Simulation summary

r²SCAN gives orthorhombic CsSnBr3 in Pnma, #62 a magnetization M of 0.00 μ_B/atom.

r2SCAN+U gives HeMn2F6 in C2 a magnetization M of 0.89 μ_B/atom.

r2SCAN+rVV10 predicts that Li2RhCdIn in R-3m, #166 has a volumetric mass density of 6.92 g/cm^3, a signed distance to the hull of all other phases (positive above) of 36 meV atom⁻¹, a cohesive energy Ec of 2.93 eV/atom and a density of states at the Fermi energy of 0.29 per eV per atom.

r2SCAN+rVV10 gives Pb2XeI2F2 in I4/mmm a magnetization M of 0.00 μ_B/atom.

r²SCAN gives Fe4H in I-42m, #121 a formation energy from the elements of 0.02 eV/atom.

r²SCAN gives Mn7PoO12 in Im-3, #204 a volumetric mass density of 6.28 g/cm^3, a signed distance to the hull of all other phases (positive above) of 100 meV atom⁻¹, a cohesive energy Ec of 4.79 eV/atom and a density of states at the Fermi energy of 0.14 per eV per atom.

r2SCAN+rVV10 gives MgIn2Po4 in R-3m, #166 a volumetric mass density of 6.99 g/cm^3, a signed distance to the hull of all other phases (positive above) of 25 meV atom⁻¹, a cohesive energy Ec of 2.80 eV/atom and a density of states at the Fermi energy of 0.03 per eV per atom.

r²SCAN gives NaSrRu2O6 in I4/mmm, #139 a calculated energy gap of 0.00 eV.

r2SCAN+rVV10 gives Bi2AcO4Cl in P4/mmm, #123 a magnetization M of 0.00 μ_B/atom.

r²SCAN gives TaV2Si in I-42m, #121 a cell volume per atom of 14.5 Å3/atom.

r²SCAN gives Sc3Ni2Te2 in P-3m1, #164 a cell volume per atom of 21.1 Å3/atom.

r2SCAN+rVV10 gives PdTeBr8 in C2/m a formation energy from the elements of -0.30 eV/atom.

GGA-PBE predicts that β-GaAlO3 has a magnetization M of 0.00 μ_B/atom.

HSE gives Cs2RbScAs2O6 in P-3m1, #164 a calculated energy gap of 4.28 eV.

r2SCAN linear response, mean field predicts that Ba3CaRu2O9 in P-3m1, #164 has a molecular-field Néel point from a linear-response calculation of 408 K.

r2SCAN+U predicts that Fe5O8 in C2/m, #12 has a cell volume per atom of 10.9 Å3/atom.